Computed values

Q: What does DFT-r2SCAN give for YIrSi3 in No. 107?
A: The L* value is 78, the CIE a* is 3, the b* (CIELAB color) is -1 and the chroma in the CIE L*a*b* colour space is 3.

Q: What does r²SCAN+U give for Rb4NpO5 in No. 79?
A: The net magnetic moment μ is 0.00 μ_B/atom.

Q: What does DFT-r2SCAN give for LaRu2GeP in I4mm?
A: The dip position in the reflection spectrum is 390 nm and the reflectivity at the dip wavelength is 39 %.

Task: estimate the DFT-r2SCAN result for La3Pd2B2N3 in No. 139.
Answer: absorptive part of the interband relative permittivity at 3 eV 6.5 and absorptive part of the interband relative permittivity at 5 eV 5.4

Task: estimate the DFT-HSE06 result for Fr2NiO2 in No. 139.
Answer: computed minimum direct band gap 4.25 eV and computed energy gap including spin-orbit interaction 4.11 eV

Q: What does DFT-r2SCAN give for V2CrRu in No. 123?
A: The ε1 at 633 nm is 18 and the Im(ε) at 633 nm is 37.

Q: What does DFT-r2SCAN give for Ca3SbO6 in C2/m?
A: The NN Sb–O separation is 1.97 angstrom and the NN Ca–O separation is 2.27 angstrom.

Q: What does r²SCAN+U give for MgMn4O8 in No. 2?
A: The ΔE_hull is 53 meV per atom and the mass density is 4.28 g/cm3.

Q: What does DFT-r2SCAN give for antifluorite diberyllium boride?
A: The B 2p projected DOS at the Fermi level (states/eV per B atom) is 0.42.

Q: What does DFT-r2SCAN give for Ni15ZnAl4 in No. 123?
A: The magnetization is 0.27 T and the spin polarization at the Fermi level is -59 %.

Task: estimate the r²SCAN+rVV10 result for InTi3Se6 in No. 148.
Answer: compression modulus 27 GPa

Q: What does r²SCAN+U give for Yb2CoRuO6 in No. 2?
A: The average Bader charge of Yb is 2.02 e, the average Bader charge of Co is 1.42 e, the average Bader charge of Ru is 1.97 e and the average Bader charge of O is -1.24 e.

Q: What does DFT-r2SCAN give for Fe2CoPt8 in C2/m?
A: The E_form is -0.21 eV/atom.

Q: What does DFT-r2SCAN give for BaSc2S3 in P-3m1?
A: The (ρλ)_max (worst transport axis) is 23.3 ×10⁻¹⁶ Ω m².

Q: What does DFT-HSE06 give for Te3Se in No. 229?
A: The computed band gap Eg is 0.00 eV.

Task: estimate the r²SCAN+rVV10 result for SbPF6 in No. 6.
Answer: average Bader charge of Sb 2.25 e, average Bader charge of P 2.47 e and average Bader charge of F -0.79 e